Simulation summary

r2SCAN+rVV10 predicts that dicobalt hexacarbonyl tert-butylacetylene adsorbed on amorphous SiO2 with 4.1 OH per nm² (coverage 0.69 × 10¹⁴ cm⁻², molecular state) (remark: one small patch, and a learned potential made the glass; the surface is metastable, as it has a lower form) has a minimum nonbonded Co(ads)···H(surf) distance of 2.90 Å and a largest change in Co–C bond distance upon adsorption of 0.033 Å.

r2SCAN+rVV10 predicts that CoCp2 adsorbed on Si(100)-(2×1), with one H on each dimer atom (coverage 0.85 × 10¹⁴ cm⁻², molecular state) (remark: the gap nearly closes, so it's sensitive to the cell and method) has a minimum nonbonded Co(ads)···H(surf) distance of 3.30 Å, a largest change in Co–C bond distance upon adsorption of -0.046 Å and a largest Δd(C-C) on adsorption of -0.024 Å.